iron in Im-3m, B bound to a monovacancy, ferromagnetic state, B–Fe coordination number 14; RPBE (remark: not checked against measurements); binding energy of interstitial B to the vacancy (positive if they attract, without zero-point energy) 2.08 eV; binding energy of interstitial B to the vacancy (positive if they attract, with zero-point energy) 2.17 eV
dinickel silicide in Pnma, one B atom captured by the Ni monovacancy, energetically preferred Ni site, 8 Ni in the coordination shell of B, a single Si transferred to the Ni sublattice from its normal position; r2SCAN+rVV10 on rescaled r2SCAN geometries (remark: not checked against measurements; includes the vacancy's move to another kind of site); binding energy of interstitial B to the vacancy (positive if they attract, without zero-point energy) 0.83 eV; binding energy of interstitial B to the vacancy (positive if they attract, with zero-point energy from r2SCAN) 0.87 eV
Ni in Fm-3m, B trapped at a vacancy, ferromagnetic, B next to 8 Ni; RPBE (remark: not checked against measurements); binding energy of interstitial B to the vacancy (positive if they attract, without zero-point energy) 0.71 eV; binding energy of interstitial B to the vacancy (positive if they attract, with zero-point energy) 0.78 eV
divanadium nitride in P-31m, one B atom captured by the N monovacancy, most stable of the nonequivalent N vacancy sites, B neighboring 6 V; r2SCAN+rVV10 on rescaled r2SCAN geometries (remark: not checked against measurements; the lowest interstitial has a host atom off its site, which may take a high barrier to reach; in the undisturbed crystal it would dissolve less, bind to vacancies more strongly and perhaps move faster); binding energy of interstitial B to the vacancy (positive if they attract, without zero-point energy) 2.10 eV; binding energy of interstitial B to the vacancy (positive if they attract, with zero-point energy from r2SCAN) 2.10 eV